DFT results

Crystal, System, Functional, Remark, Reaction energy with each species adsorbed separately [eV]
elementary step Al(N(CH3)2)Cl2* → Cl* + Al(N(CH3)2)Cl* on the Al termination of Al3Ta(110), -, optB88-vdW//rev-vdW-DF2, this method puts whole depositions too far uphill, 0.53
HCOOH* dissociation to HCOO* + H* on Cl/Rh(111) with 6.0 Cl atoms/nm², 1.01 nm² of surface per periodic cell, optB88-vdW//rev-vdW-DF2, not checked against measurements, -0.16